DFT results

Formula	Symmetry	System	Method	Result
ZnSnO2	Pmmn	-	r²SCAN	mass density 6.307 g/cm^3; average nearest-neighbor distance ⟨dNN⟩ 2.136 Å; lattice parameter a 3.090 Å; unit cell dimension b 3.113 Å; unit cell dimension c 11.83 Å; avg. NN distance at the Zn site (5 neighbors) 2.168 Å
MgGa2SiO6	P-6m2	-	rev-vdW-DF2	average volume per atom 10.2 Å³/atom
Fe2PtNi3	P4/mmm	-2.4% (001) biaxial strain	GGA-PBEsol	out-of-plane strain ε⊥ for the (001) orientation 2.715 %
β-InSe	P63/mmc	-	PET-MAD-S 1.6+D3(BJ) (machine-learned potential)	average volume per atom 29.5 Å³/atom
MgTl2P2	P63/mmc	-	PET-OMAD-S (machine-learned potential)	C44 10.90 GPa; Hill-averaged Poisson ratio 0.330; longitudinal wave velocity of the polycrystalline aggregate 3.268 km/s; aggregate shear-wave velocity VS 1.648 km/s; θD from elastic constants 191.2 K
C6F4I2	P21/c	-	HSE06+D3	calculated band gap 4.03 eV
WNi4Al	F-43m	at the lattice parameters of WMn4Al	HSE03	density of states within about 0.2 eV of the Fermi energy 0.636 states/eV per atom; degree of spin polarisation around EF -29.21 %
Ni5Cu	P-6m2	+0.75% (0001) biaxial strain	GGA-PBEsol	density of states within about 0.2 eV of the Fermi energy 1.737 states/eV per atom; degree of spin polarisation around EF -78.46 %; largest local magnetic moment (spin contribution) 0.644 μB; E_MCA (positive: easy axis, negative: easy plane) -0.016 meV per atom; magnetocrystalline anisotropy energy density (positive for an easy axis) -0.235 MJ/m³; mL (most magnetic element) 0.046 μB
Ti4BC	Imma	-	r²SCAN	average volume per atom 14.0 Å³/atom
MgBeHg2Te4	P3m1	-	r²SCAN	formation enthalpy -0.40 eV/atom
ScSbS	P4/nmm	-	GGA-PBEsol	average volume per atom 21.1 Å³/atom
URe2	Fd-3m	-	HSE	density of states within about 0.2 eV of the Fermi energy 1.049 states/eV per atom; degree of spin polarisation around EF -9.88 %; largest local magnetic moment (spin contribution) 1.448 μB